Task: estimate the r2SCAN+rVV10 result for polar orthorhombic (Pca21) ZrO2 with Se on 6.25% of the anion sites (stress-free, Zr32O60Se4 cell) (remark: not checked against measurements).
Answer: lattice constant a 5.346 Å, lattice constant b 5.137 Å and lattice constant c 5.179 Å

Q: What does r2SCAN+rVV10//rev-vdW-DF2 give for CH$_3$CH(O)CH$_2$NC* ⟶ CH$_2$CH(O)CH$_2$NC* + H* at the Ni-terminated (100) facet of δ-phase Ni$_2$Si (lattice constants b < a < c) (remark: not checked against measurements)?
A: The reaction energy (each species adsorbed separately) is 0.64 eV.

Task: estimate the r2SCAN with HSE06 band edges result for a Gd-for-Zr substitution (GdZr) in ordered Hf$_{0.5}$Zr$_{0.5}$O$_2$ in P$\bar{1}$ (an ordered alloy, in the growth that favours it most, with chemical potentials relative to the elements of -7.92 eV for Gd and -9.04 eV for Zr) (remark: the guest's 4f shell is frozen; not checked against measurements).
Answer: formation energy with Fermi level at valence band top (charge +1) 1.41 eV, formation energy with Fermi level at valence band top (charge -1) 2.84 eV and formation energy with Fermi level in mid gap 0.15 eV

Task: estimate the r²SCAN result for the tetragonal (P42/nmc) phase of ZrO$_2$ doped with Al on 6.25% of cation sites, with 1.56% of the O sites vacant for charge compensation (clamped to the polar phase's (111) plane at +2% biaxial strain, in its own lowest orientation, one quasi-random Zr30Al2O63 cell) (remark: not checked against measurements; the tetragonal cell is distorted, and is tetragonal only on average).
Answer: mean optical permittivity 4.89

Q: What does harmonic transition-state theory on optB88-vdW//rev-vdW-DF2 give for SiF$_3$CH$_3$* dissociation into CH$_3$* and SiF$_3$* on Ir(111) (remark: the same calculation in rev-vdW-DF2 missed its lab check on barriers; a much lower path may exist; DFT didn't follow the whole path)?
A: The log10 of the forward rate constant in s⁻¹ (200 °C) is -1.5, the log10 of the forward rate constant in s⁻¹ (300 °C) is 0.8, the log10 of the forward rate constant in s⁻¹ (400 °C) is 2.3, the log10 of the backward rate constant in s⁻¹ (300 °C, per site at unit coverages) is -5.0 and the log10 of the reaction probability per collision from the gas (300 °C) is -11.5.

Task: estimate the r2SCAN + a Boltzmann size-effect model result for L12 Al$_3$Zr in Pm$\bar{3}$m ((001) top surface, current along [100], single crystal with fully diffuse surfaces) (remark: not checked against measurements; its bulk resistivity comes from a calculation that missed its lab check).
Answer: thin-film resistivity at 295 K (5 nm thick) 18.7 μΩ cm, thin-film resistivity at 295 K (10 nm thick) 14.4 μΩ cm and thin-film resistivity at 295 K (20 nm thick) 12.1 μΩ cm

Q: What does r2SCAN-D4//ωB97X-D3(BJ) give for gaseous IrCl3Br (name: bromotrichloroiridium) (remark: not checked against measurements; a ground state's spin is unsure)?
A: The vertical ionization energy is 9.90 eV, the adiabatic ionization energy is 9.03 eV, the vertical electron affinity is 3.90 eV and the adiabatic electron affinity is 4.13 eV.

Task: estimate the r2SCAN+rVV10 result for the reaction Ge2H6(g) + H* → GeH3* + GeH4(g) (exchange with a surface group; the molecule's Ge atom gives one of its own H atoms to the leaving group, and takes the surface's) at a surface Si atom on H-terminated Si(111) (1.15 nm² cell) (remark: not checked against measurements; the saddle covers only part of the step).
Answer: activation barrier (from the adsorbed state) 1.51 eV, transition-state energy (relative to the separated reactants) 1.30 eV, reverse barrier (from the adsorbed products) 1.62 eV and overall barrier (largest rise from any state to a later one, desorption included) 1.51 eV

Q: What does PBEsol on HSE06 geometries give for the F-Al pair (F$_\text{i}$–Al$_\text{Hf}$) in m-HfO$_2$ (charge -1, spin 1/2, about C1 symmetry, nucleus: O with 1 O at 2.07 Å, 3 Hf at 2.19 to 2.24 Å and 1 F at 2.36 Å, part of the defect and with the most spin) (remark: this charge is never the stable one)?
A: The isotropic ¹⁷O hyperfine coupling a is -36.2 MHz, the axial ¹⁷O hyperfine coupling b (A∥ = a + 2b) is -83.6 MHz, the quadrupole coupling eQVzz/h of ¹⁷O is -7.41 MHz and the net spin on the atom (in its Voronoi cell) is 0.534 electrons.

Q: What does ωB97X-D3(BJ) give for gaseous iBu (name: isobutyl radical)?
A: The shortest C-C bond length is 1.496 Å, the longest C-C bond length is 1.534 Å, the shortest C-H bond length is 1.095 Å and the longest C-H bond length is 1.113 Å.

Q: What does r2SCAN+rVV10 give for Al$_{0.75}$Sc$_{0.25}$N (wurtzite), O content 12.5% of anion sites, compensating cation vacancies 4.17% of cation sites (stress-free, one quasi-random Al34Sc12N42O6 cell, lowest unconstrained path found for polarization reversal in 48 formula units) (remark: not checked against measurements)?
A: The switching barrier is 69.4 meV per formula unit.

Q: What does PBE0-D3(BJ)//ωB97X-D3(BJ) give for electron-impact cracking of TiClI gas to TiCl⁺ + I + 2e⁻ (remark: not checked against measurements)?
A: The thermochemical threshold energy at 0 K is 10.62 eV.

Task: estimate the RPBE ΔSCF on r2SCAN+rVV10 geometries result for a surface Ti atom (bonded to 8 Si, and to N of the adsorbate; level with the adsorbate-free surface's top heavy atom; one of 2 alike) beside intact adsorbed benzotriazole on bare C54-TiSi2(001) (coverage 0.64 per nm²) (remark: its lab check passed, but had no case like this; the thin slab distorts; the surface is metastable, as it has a lower form).
Answer: core-level Ti 2p3/2 binding-energy shift (relative to the substrate's own line) 0.55 eV

Q: What does RPBE//rev-vdW-DF2 give for dissociation of adsorbed Si$_2$H$_6$ into SiH$_3$SiH$_2$* and H* on Si-terminated TaSi$_2$(10$\bar{1}$2) (remark: it probably has a faster way to split; the saddle is mainly another motion than the bond's breaking; further bonds break past the saddle)?
A: The energy of the transition state relative to the gas-phase reactant is -0.28 eV.

Q: What does ωB97M-V//ωB97X-D3(BJ) give for AlH$_2$(NiPr$_2$)(g) dissociating to AlH$_2$(g) and NiPr$_2$(g) (remark: not checked against measurements)?
A: The bond dissociation energy at 0 K is 4.05 eV.

Q: What does HSE06 on r2SCAN geometries give for an O atom (bonded to 4 Zn; 3.88 Å from the defect) at interstitial H (charge +1; as a hydroxyl; nearest metals Ga at 2.4 Å, Zn at 2.5 Å, Zn at 2.5 Å, Zn at 2.6 Å and Zn at 2.8 Å) in amorphous GaZnO_x (Ga/Zn = 1/2) (remark: such values missed their lab check; a learned potential made the glass; includes a lasting rearrangement of the glass)?
A: The quadrupole coupling C_Q of ¹⁷O is -1.97 MHz.

Q: What does RPBE ΔSCF on r2SCAN+rVV10 geometries give for a Se atom (bonded to 4 Mo of the surface) of reacted H2Se (split into Se (on Mo) and 2 × H (on Mo)) on pristine Mo(110) (coverage 0.89 per nm²) (remark: not checked against measurements; other products may be lower)?
A: The core-level Se 3d5/2 binding-energy shift (relative to Se bonded to 2 H in gaseous H2Se, after adding the adsorbate-free surface's work function) is -3.77 eV.

Task: estimate the r2SCAN on HSE06 geometries result for B on Si's site in α-quartz SiO2 in P3221 (charge +1, spin 1, about C2 symmetry, nucleus: O with 1 B at 1.41 Å and 1 Si at 1.66 Å, 2.2 Å from the atom with the most spin, mean of 2 alike) (remark: a lower, rearranged state exists; HSE06, which gave the structure, may spread the hole too far).
Answer: quadrupole coupling eQVzz/h of ¹⁷O 5.76 MHz and net spin on the atom (in its Voronoi cell) 0.333 electrons

Task: estimate the harmonic transition-state theory on r2SCAN+rVV10//rev-vdW-DF2 result for the reaction COH* → OH* + C* on Ni/Si-terminated NiSi(010) (axes b < a < c) (remark: the same calculation in rev-vdW-DF2 missed its lab check on barriers).
Answer: log10 of the forward rate constant in s⁻¹ (200 °C) 9.2, log10 of the forward rate constant in s⁻¹ (300 °C) 9.8, log10 of the forward rate constant in s⁻¹ (400 °C) 10.2 and log10 of the backward rate constant in s⁻¹ (300 °C, per site at unit coverages) -3.3

Task: estimate the LAK on r2SCAN geometries result for an O atom (bonded to 2 In and 1 Ga; 2.96 Å from the defect) at an O vacancy (charge 0; the missing O was bonded to 1 In and 2 Ga; nearest metals In at 1.6 Å, Ga at 1.7 Å, Ga at 2.1 Å, Ga at 3.5 Å and Ga at 3.7 Å) in amorphous In-Ga-Zn oxide (In:Ga:Zn = 1:2:1) (remark: such values missed their lab check; a learned potential made the glass).
Answer: quadrupole coupling C_Q of ¹⁷O 4.64 MHz

Q: What does rev-vdW-DF2 give for the dissociation of adsorbed NH$_2$CH$_2$CH$_2$NH into adsorbed NH$_2$CH$_2$CH$_2$N and H on the Al/Ni-terminated NiAl(110) surface?
A: The N-H distance in the transition state (breaking bond) is 1.40 Å, the magnitude of the transition state's imaginary frequency (rigid slab) is 1197 cm-1, the net Bader charge on the adsorbate in the transition state is -1.19 e and the zero-point correction to the forward barrier is -0.19 eV.

Q: What does scalar-relativistic Hartree-Fock give for a neutral N atom interacting with a neutral Cr atom in vacuum (lowest electronic state found, relative to the separate atoms) (remark: not checked against measurements)?
A: The interaction energy (0.1 Å apart) is 12045.8 eV, the interaction energy (0.125 Å apart) is 8415.2 eV, the interaction energy (0.15 Å apart) is 6152.2 eV, the interaction energy (0.2 Å apart) is 3547.7 eV, the interaction energy (0.25 Å apart) is 2197.3 eV and the interaction energy (0.3 Å apart) is 1447.4 eV.

Task: estimate the scalar-relativistic LDA result for an isolated pair of neutral Kr and W atoms (lowest electronic state found, relative to the separate atoms) (remark: not checked against measurements; lacks spin-orbit coupling, which matters here).
Answer: interaction energy (3 Å apart) -0.106 eV and interaction energy (3.25 Å apart) -0.123 eV

Task: estimate the PBEsol ΔSCF on r2SCAN+rVV10 geometries result for a C atom (in C2H6GaO; bonded to 3 H and C) of the adsorbed product of the step O-GaEt2* + H2O → O-GaEt(OH)* + C2H6 (earlier: GaEt3 binds at O-H and loses Et as C2H6) on amorphous InGaZnO4 with 6.9 OH per nm² (coverage 0.86 per nm²) (remark: not checked against measurements; one small patch, and a learned potential made the glass; the surface is metastable, as it has a lower form; the product may have lower forms).
Answer: core-level C 1s binding-energy shift (relative to C bonded to 3 H and C in gaseous GaEt3) -0.28 eV